Computed values

At the DFT-r2SCAN level, Ca2 La1 Pb3 Pt2 Rh1 [Amm2, no. 38] shows a states at Fermi level with spin-orbit coupling of 0.57 per eV per atom.
At the DFT-r2SCAN level, Al1 La1 Pt1 Zn2 [Imm2, no. 44] shows a states at Fermi level with spin-orbit coupling of 0.59 per eV per atom and a cohesive energy with spin-orbit coupling of 3.83 eV/atom.
According to DFT-r2SCAN, Y5Co2Bi [I4/mcm] has a states at Fermi level with spin-orbit coupling of 0.53 per eV per atom.
At the r²SCAN+rVV10 level, Na2Cu2Te3 [C2/m] shows a states at Fermi level with spin-orbit coupling of 0.35 per eV per atom.
According to r²SCAN+rVV10, Ba1 P1 Pt2 [I4_1/amd, no. 141] has a states at Fermi level with spin-orbit coupling of 0.34 per eV per atom.
According to DFT-r2SCAN, Ce1 H1 Pt1 [Cmcm, no. 63] has a states at Fermi level with spin-orbit coupling of 0.82 per eV per atom.
At the DFT-r2SCAN level, Ge2 Pd1 Sn3 Y3 [P-62m, no. 189] shows a states at Fermi level with spin-orbit coupling of 0.52 per eV per atom.
According to DFT-r2SCAN, Au2 Dy1 Si2 [I4/mmm, no. 139] has a states at Fermi level with spin-orbit coupling of 0.23 per eV per atom.
According to DFT-r2SCAN, Au1 Fe1 Pt4 [P4/mmm, no. 123] has a states at Fermi level with spin-orbit coupling of 0.66 per eV per atom.
According to r²SCAN+rVV10, Bi1 In2 Mn1 Se6 [C2/c, no. 15] has a states at Fermi level with spin-orbit coupling of 0.14 per eV per atom.
According to r²SCAN+rVV10, Ga2 Ni5 Te4 [P-3m1, no. 164] has a states at Fermi level with spin-orbit coupling of 0.50 per eV per atom.
According to r²SCAN+rVV10, Ga2 In1 Te4 [I-42m, no. 121] has a states at Fermi level with spin-orbit coupling of 0.34 per eV per atom.
According to r²SCAN+rVV10, In1 Ir4 Te8 [F-43m, no. 216] has a states at Fermi level with spin-orbit coupling of 0.44 per eV per atom.
According to DFT-r2SCAN, La1 Sn7 Y2 [Cmmm, no. 65] has a states at Fermi level with spin-orbit coupling of 0.37 per eV per atom.
At the DFT-r2SCAN level, Y3Pt4Ge6 [P21/m] shows a states at Fermi level with spin-orbit coupling of 0.33 per eV per atom.
According to DFT-r2SCAN, Bi2 Fe1 Hf3 Sc3 [P-62m, no. 189] has a states at Fermi level with spin-orbit coupling of 0.40 per eV per atom.